At the r2SCAN meta-GGA level, hexagonal ZnO (zinc(II) oxide) (P6_3mc) (WZ, [0001] compression, other σij = 0) (remark: not checked against measurements) shows an ideal compressive strength (first peak of the true stress) of 7.46 GPa, an engineering compressive strain at the peak stress of 8 % and a ratio of the ideal strength to the Young's modulus of 0.051.